Simulation summary

Interstitial H in TiN (titanium nitride) in Fm-3m, No. 225 (in equilibrium with H2 at 1 bar, compound phases excluded) was studied in r2SCAN meta-GGA (remark: not checked against measurements), where its log₁₀ solubility of H (H/host atomic ratio) at 100 °C equals -37.1, its log₁₀ solubility of H (H/host atomic ratio) at 400 °C equals -22.2 and its log₁₀ solubility of H (H/host atomic ratio) at 800 °C equals -15.2.
Within r²SCAN+rVV10, the H2O/β-Si3N4(10-10) adsorption system with site densities of 4.5 per nm² for NH2 and 4.5 per nm² for NH (undissociated, 0.76 molecules/nm²) is found to have a shortest O-H···N hydrogen bond length, from adsorbate H to acceptor N of 1.84 Å and a largest adsorption-induced change in O-H bond length of 0.029 Å.
Within HSE06-D3//r²SCAN+rVV10, SiMe3(OH) adsorbed on bare α-Al2O3(0001) (undissociated, 0.73 molecules/nm²) (remark: not checked against measurements; at best metastable, as a reacted form is lower in r2SCAN+rVV10) is found to have an adsorption energy, defined as E(adsorbate/surface) − E(surface) − E(free adsorbate) of -2.04 eV.
Within ωB97M-V//ωB97X-D3(BJ), H⁻ production by DEA to gas-phase CH3Br with CH2Br as the neutral fragment (remark: not checked against measurements) is found to have a 0 K thermochemical limit for the reaction of 3.50 eV.
Within r2SCAN meta-GGA, Cu occupying Si sites at the (211) twin boundary of C11b WSi2 (substitutional at a Si site 1.2 Å from the GB plane, one solute per 0.85 nm²) (remark: not checked against measurements) is found to have a segregation energy relative to a substitutional site in bulk WSi2 (negative = favorable segregation) of -0.53 eV.
SiH4 adsorbate on a fluorinated anatase TiO2(101) slab with 5.2 nm⁻² terminal F and 5.2 nm⁻² bridging F (undissociated, 0.86 molecules/nm²) was studied in ωB97M-V//r²SCAN+rVV10 (remark: not checked against measurements), where its adsorption energy, defined as E(adsorbate/surface) − E(surface) − E(free adsorbate) equals -0.20 eV.
the oxidation of the Si–Ge bond in the SiGe cluster model SiH2F-GeH3 by HO2⁻ in water (pathway other than the lowest located, oxidation via two or more elementary steps, 3 additional waters treated explicitly, 1 molar etchant) was studied in r²SCAN-D4/SMD//B3LYP-D4 (remark: this method missed its lab check; rough, as a constrained structure stands in for a saddle; ωB97M-V's barriers for Ge and SiGe are far above those from measured etch rates), where its activation free energy at 25 °C (largest rise from the reactants or any earlier minimum) equals 46.3 kJ/mol.
An O atom (bonded to 2 Ga and 1 Zn; 3.06 Å from the defect) at an O vacancy holding one H (charge +1; as H on metal; the missing O was bonded to 2 Ga and 1 Zn; nearest metals Ga at 1.7 Å, Zn at 1.9 Å, Ga at 2.1 Å, Ga at 2.9 Å and In at 3.5 Å) in amorphous In-Ga-Zn oxide (In:Ga:Zn = 1:3:2) was studied in r2SCAN meta-GGA (remark: such values missed their lab check; a learned potential made the glass), where its ¹⁷O quadrupole coupling constant (C_Q) equals 5.86 MHz and its EFG asymmetry parameter η equals 0.19.
(La, H) co-doped rutile TiO2 (1 Ti-site La and 1 interstitial H in 8 f.u.) (energetically preferred among sampled configurations, mechanically free, P1 structure) was studied in r²SCAN+rVV10 (remark: not checked against measurements; the rutile cell is partly reconstructed), where its mean Ti–X distance (X = bonded atom) equals 1.922 Å, its shortest Ti bond length equals 1.772 Å, its effective coordination number (ECN) of titanium equals 5.2, its largest deviation of Ti from its ideal lattice site equals 0.55 Å, its mean La–X distance (X = bonded atom) equals 2.373 Å and its shortest La bond length equals 2.294 Å.
Within HSE06 on r²SCAN+rVV10 geometries, Lu:ZrO2 in the antipolar Pbca phase, 12.5 cation% Lu, with compensating V_O on 3.12% of O sites (zero stress, one Zr28Lu4O62 special quasirandom structure (SQS)) (remark: not checked against measurements) is found to have a highest occupied electronic level measured from that of the polar Pca2_1 structure, with energies lined up at the anions of -0.10 eV and a ΔE_CBM vs polar Pca21 phase (anion alignment) of 0.05 eV.
The intrinsic-type stacking fault on the (111) plane of Ge (germanium) in Fd-3m, No. 227 (εxx = εyy = +2% with x and y in the plane, one per 46 Å in a periodic cell) was studied in HSE06 on r²SCAN geometries (remark: not checked against measurements; the cell has little or no gap), where its computed Eg without the fault equals 0.237 eV.
A surface Mo atom (bonded to 10 Mo, and to O and C of the adsorbate; level with the adsorbate-free surface's top heavy atom; one of 4 alike) beside the adsorbed product of the step Ru(dmbd)(CO)3 → Ru(dmbd)(CO)2* + CO* (dmbd = 2,3-dimethylbutadiene) on clean Mo(110) surface (adsorbed at a surface density of 0.89 × 10¹⁴ per cm²) was studied in r²SCAN ΔSCF on r²SCAN+rVV10 geometries (remark: its lab check passed, but had no case like this; the product may have lower forms), where its Fermi-referenced Mo 3d5/2 XPS binding energy calibrated to a single measured peak equals 227.89 eV, its ΔBE(Mo 3d5/2) vs. the substrate peak equals -0.01 eV, its initial-state Mo 3d5/2 chemical shift referenced to the substrate signal equals 0.08 eV and its ΔBE_final(Mo 3d5/2) vs. substrate peak equals -0.09 eV.
An In atom (neighbours O at 2.00, 2.05, 2.13 and 2.18 Å; nearest metal Zn at 3.15 Å; 2.49 Å from the defect) at an O vacancy (charge +1; the missing O was bonded to 1 In and 3 Zn; nearest metals Zn at 1.5 Å, Zn at 2.1 Å, In at 2.5 Å, Zn at 3.5 Å and Ga at 3.6 Å) in amorphous In-Ga-Zn-O (In:Ga:Zn = 2:1:2) was studied in LAK on r²SCAN geometries (remark: a learned potential made the glass; it may ionize in a larger cell; this form is never the stable one in HSE06), where its s-orbital spin population in the atom's PAW sphere equals 0.009 electrons, its p contribution to the atom's net spin in its projector augmented-wave (PAW) sphere equals 0.011 electrons and its on-site d spin population (PAW sphere) equals 0.007 electrons.
Within transition-state theory on r²SCAN+rVV10, tetrakis(dimethylamido)hafnium adsorbed on a full inhibitor layer of pyridine (bound by pyridine → pyridine*; 2.5 per nm²), less one molecule per cell, on bare Ru(0001) (1.57 nm² cell, gas at 10 Pa) (remark: not checked against measurements; with estimated vibrations) is found to have a common logarithm of the fraction of sites occupied by the intact molecule at equilibrium at 250 °C, disregarding reactions of -3.7.
an N vacancy near the SiO2/GaN interface, polar faces of GaN (1.3 Å deep in GaN from interface 1, the Ga-polar (0001) face of GaN in contact with SiO2, 4-fold Ga coordinated) was studied in HSE06 hybrid DFT (remark: one site in one model; the defect moves or rebonds away from this site; this method missed its lab check), where its Fermi contact coupling of 69Ga at the atom carrying the most spin, charge state +2 equals 4463.6 MHz.
gaseous ClCN⁺ (doublet, cation of: cyanogen chloride) was studied in ωB97X-D3(BJ), where its ZPE equals 0.228 eV.